Computed values

| Compound | Symmetry | Method | Remark | Excess enthalpy over a mechanical mixture of P63/mmc TiPd3 and P63/mmc ZrPd3 [meV per atom] |
|---|---|---|---|---|
| Pd12Ti3Zr | No. 164 | optB88-vdW | doubtful: it includes the strain energy of another functional's geometry | 8.117 |